{"formula": "a 5-atom Pd cluster on bare TiN(111), ending in Ti", "case": "unreacted with the surface", "xc": "PBEsol", "remark": "the same calculation in r2SCAN+rVV10 missed its lab check; includes a change of the slab's own moment; a larger cell may hold a lower, longer shape; the slab's magnetism may be an artefact", "energy of the heaped or upright form less the flat-lying form [eV]": 2.51}